| formula | space group | case | theory | result |
|---|---|---|---|---|
| Ta5Ru | Cmmm | [100] axis strained uniaxially by +4.5% | HISS | density of states within about 0.2 eV of the Fermi energy 0.619 states/eV per atom; strain energy 21.81 meV/atom; uniaxial stress (tension positive) 9.333 GPa |
| TaRhAu2 | P4/mmm | - | SCAN | density of states within about 0.2 eV of the Fermi energy 1.066 states/eV per atom; ⟨v_F⟩ 2.907 10⁵ m/s |